Computed values

orthorhombic Ag3Cu5Ti (space group Imm2) by EAM (force field) (remark: doubtful: the cell and its end members may not have kept one structure) -> mixing energy relative to TiCu8 and TiAg8 in the I4/mmm structure 47.70 meV/atom